{"compound": "diffusion of the interstitial F along the Σ11 (113)[1-10] symmetric tilt grain boundary in fluorite CoSi2", "method": "PBEsol", "remark": "not checked against measurements; some host atoms leave their sites in the lowest form; not relaxed in its magnetic state", "segregation energy from the same defect in bulk CoSi2 (negative if bound) [eV]": -1.75}